Computed values

Task: estimate the DFT-HSE06 result for HfMoSe2Te2 (P-3m1) (remark: doubtful: it includes the strain energy of another functional's geometry).
Answer: formation enthalpy -0.78 eV atom⁻¹

Q: What does MACE-MPA-0 (machine-learned potential) give for InAl₄NAs₄ (Imm2, orthorhombic)?
A: The formation enthalpy is -0.44 eV atom⁻¹.

Task: estimate the DFT-HSE06 result for Sr2PdGa3 (P-6m2) (remark: doubtful: it includes the strain energy of another functional's geometry).
Answer: formation enthalpy -0.61 eV atom⁻¹

Q: What does DFT-HSE06 give for AgCrSe₄ (P2/m, monoclinic)?
A: The formation enthalpy is -0.31 eV atom⁻¹.

Q: What does PET-OMat-S (machine-learned potential) give for PtNi2Si3 (P4/mmm)?
A: The formation enthalpy is -0.23 eV atom⁻¹.

Task: estimate the DFT-r2SCAN result for Cr₄MoSc (F-43m, cubic).
Answer: formation enthalpy 0.25 eV atom⁻¹

Task: estimate the DFT-r2SCAN result for SrBaNaO₆I (F-43m, cubic).
Answer: formation enthalpy -2.00 eV atom⁻¹

Task: estimate the DFT (LDA) result for Mg₃GeO (Imma, orthorhombic).
Answer: formation enthalpy -1.09 eV atom⁻¹

Task: estimate the PET-OMat-S (machine-learned potential) result for Co₂MoB₂ (I4/mmm, tetragonal).
Answer: formation enthalpy -0.32 eV atom⁻¹

Q: What does MACE-MPA-0 (machine-learned potential) give for AlIn₃P₃As (Cm, monoclinic)?
A: The formation enthalpy is -0.31 eV atom⁻¹.

Task: estimate the DFT-r2SCAN result for W2CoIrNi2Si6 (Fmm2).
Answer: formation enthalpy -0.19 eV atom⁻¹

Q: What does r²SCAN+SOC give for Al₆Sc₂Y (P6/mmm, hexagonal)?
A: The formation enthalpy is -0.51 eV atom⁻¹.

Task: estimate the r²SCAN+SOC result for Ga₃Y₆Cd₂Si (I4mm, tetragonal).
Answer: formation enthalpy -0.56 eV atom⁻¹

Q: What does MS0 give for lanthanum tungsten nitride (LaWN₃) (P2₁/m, monoclinic)?
A: The formation enthalpy is -1.02 eV atom⁻¹.

Q: What does MS2 give for In₂AgSrGe (I4mm, tetragonal) (remark: doubtful: it includes the strain energy of another functional's geometry)?
A: The formation enthalpy is -0.38 eV atom⁻¹.

Q: What does MS2 give for magnesium gallium selenide (MgGa₂Se₄) (I-42m, tetragonal) (remark: doubtful: it includes the strain energy of another functional's geometry)?
A: The formation enthalpy is -0.82 eV atom⁻¹.

Q: What does r²SCAN+SOC give for BaSrMg4Ag6 (P6/mmm)?
A: The formation enthalpy is -0.19 eV atom⁻¹.

Task: estimate the DFT-HSE06 result for Ba2ZnO3 (Pnma).
Answer: formation enthalpy -2.24 eV atom⁻¹

Q: What does TPSS give for Sc4SbTe4 (C2/m) (remark: doubtful: it includes the strain energy of another functional's geometry)?
A: The formation enthalpy is -1.24 eV atom⁻¹.

Task: estimate the MACE-MPA-0 (machine-learned potential) result for KAgSO4 (I-4).
Answer: formation enthalpy -1.49 eV atom⁻¹

Q: What does DFT-PBEsol give for GaAuZr₂ (Cmmm, orthorhombic)?
A: The formation enthalpy is -0.57 eV atom⁻¹.

Q: What does DFT-HSE06 give for TiNb₂HfN₂ (Pm, monoclinic)?
A: The formation enthalpy is -1.20 eV atom⁻¹.

Task: estimate the DFT-r2SCAN result for Li₂GeSSe₂ (Imm2, orthorhombic).
Answer: formation enthalpy -0.91 eV atom⁻¹

Q: What does WC give for Mg₂Sr₂SiGe (P4mm, tetragonal)?
A: The formation enthalpy is -0.51 eV atom⁻¹.